DFT-r2SCAN gives an O atom (bonded to 1 In and 2 Ga; 3.63 Å from the defect) at an O vacancy holding one H (charge -1; as H on metal; the missing O was bonded to 2 Ga and 1 Zn; nearest metals Zn at 1.4 Å, Ga at 1.4 Å, Ga at 2.0 Å, Zn at 3.4 Å and Zn at 3.7 Å) in a-InGaZnO4 (cooling rate 3 K/ps) (remark: not checked against measurements; a learned potential made the glass; it may ionize in a larger cell; metals trap two of the electrons, and in HSE06 such forms are almost never as stable as charge +1; without the cell's charged background, about 0.2 eV higher per unit of positive charge; with the core hole its sign may differ) an initial-state O 1s core-level shift (CLS) from the mean O binding energy in the defect-free film of 0.07 eV and an initial-state O 1s core-level shift (CLS) from the same atom's binding energy in the pristine structure of -0.04 eV.